{"formula": "gas-phase ligand exchange Ti(CH3)2Cp2 + AlCl3 → Ti(CH3)Cp2Cl + Al(CH3)Cl2", "xc": "ωB97X-D3(BJ)", "molar reaction entropy ΔrS at T = 298 K and p = 1 bar [J/(mol K)]": 21.0, "zero-point energy correction to the reaction enthalpy [kJ/mol]": 1.2}
{"formula": "Ca-Ti co-doped wurtzite AlN with 16.7% Ca and 16.7% Ti on the cation sites", "case": "(0001) film at -2% biaxial strain, one quasi-random Al32Ca8Ti8N48 cell, lowest unconstrained path found for polarization reversal in 48 formula units", "xc": "r²SCAN", "remark": "not checked against measurements", "polarization switching barrier [meV per formula unit]": 58.9}
{"formula": "bare Al(111) slab", "case": "Zr atom (bonded to 3 N and 5 C, and to Al of the surface) of intact adsorbed ZrCp(NMe2)3, coverage 0.91 per nm²", "xc": "RPBE ΔSCF on r²SCAN+rVV10 geometries", "remark": "not checked against measurements; partly dissociated, with a bond stretched by over 18%; less sure for a transition metal in a compound", "core-level Zr 3d5/2 binding-energy shift (relative to Zr bonded to 3 N and 5 C in gaseous ZrCp(NMe2)3, after adding the adsorbate-free surface's work function) [eV]": -0.70}
{"formula": "Nb single atom on defective free-standing 1H-WSe₂ monolayer with a seven-atom vacancy (1 W + its 6 Se neighbours)", "xc": "rev-vdW-DF2 on r²SCAN+rVV10 geometries", "remark": "the same calculation in r2SCAN+rVV10 missed its lab check; the top is a crossing of two electronic states; includes a lasting relaxation of the sheet; the empty opening is metastable", "transition-state energy for penetration relative to the free atom [eV]": -8.21, "ETS for penetration vs. adatom on the pristine sheet [eV]": -6.23}